First-principles data

InGaPSb [R3m], (11-20) surface, t_film = 6.4 Å by PBE+D3 => ionization potential (IP) 4.9 eV
BaSrZr2O6 [I4mm] by MACE-MPA-0+D3(BJ) (machine-learned potential) => largest normal-mode wavenumber at the simulation cell's Brillouin-zone center 797.9 cm⁻¹
NaTaO3 [R-3] by r²SCAN+D3(BJ) => Voigt–Reuss–Hill shear modulus 46.89 GPa, VRH-averaged elastic modulus E 120.7 GPa, stiffness matrix element C11 236.7 GPa, stiffness matrix element C12 115.6 GPa, stiffness matrix element C13 35.57 GPa, stiffness matrix element C33 106.3 GPa
MgSn2GeO4 [Pm], two-dimensional crystal, 1-layer-thick film by rVV10 => direction-averaged hole mass mh (harmonic mean) 4.031 mₑ
MnCoB2 [Pmn21], (100) surface, t_film = 7.5 Å by SevenNet-0 (machine-learned potential) => surface formation energy 2.5 J/m²
InGaS2, sheet by HSE06 => calculated maximum bandgap in the neighbourhood of the Fermi energy 2.857 eV, calculated gap between the highest occupied and lowest unoccupied levels 2.857 eV
niobium mononitride (NbN), film with its surfaces parallel to the (10-10) planes, around 8 Å in thickness by r²SCAN+SOC => E_vac − EF 3.7 eV
WNbS3Te [P3m1], neutral missing W atom, 24-atom simulation cell by PBE+D3(BJ) (remark: doubtful) => electronic DOS in a window of about ±0.4 eV centered on the Fermi energy 0.807 states/eV per atom
Ti2SiGe [Pmmm], neutral missing Ti atom (site 2 of 2), 32-atom simulation cell by PBEsol => mean radial displacement of the defect's first coordination shell (positive outward) -0.056 Å, maximum host-atom displacement 0.134 Å
graphite (carbon) [P63/mmc], two-dimensional crystal, number of layers: 5 by rev-vdW-DF2 => avg. NN distance rNN 1.425 Å, vertical distance between the top and bottom atoms 13.37 Å, avg. interlayer spacing 3.341 Å
InGaP2 [Pmn21] by PBE+D3(BJ) => volume per atom 23 Å³ per atom
CsCl-type potassium chloride, (110) surface, t_film = 8.1 Å by HSE06@PBE => calculated energy gap 5.4 eV [expt.: bulk KCl (phase not stated): band gap = 8.5 eV (approximate, exciton absorption not clearly separated, optical absorption)]
HfSnSe4 [P-3m1], Cl on the Se site (next to 3 Hf), substituted fraction x = 1/16 by r²SCAN+D3(BJ) => unit cell dimension a 3.770 Å, cell length c 12.42 Å, mean dopant–neighbour distance over the 3 closest atoms 2.680 Å, relative variation of the volume per atom -1.021 %
V2H [I41/amd], neutral V vacancy, 24-atom cell, H-rich by PBEsol => formation energy 2.5 eV
Zn2TeS [P-4m2] by PBE => largest normal-mode wavenumber at the simulation cell's Brillouin-zone center 253.8 cm⁻¹, ΔH_mix relative to ZnTe (F-43m) and ZnS (F-43m) 62.86 meV per atom
NbMoS4 [P-6m2], Bi on the Mo site, substituted fraction x = 1/4 by GFN1-xTB (tight binding) (remark: doubtful: it relaxed to a cell whose proportions differ from the given one's by over 8%) => electronic DOS in a window of about ±0.4 eV centered on the Fermi energy 0.676 states/eV per atom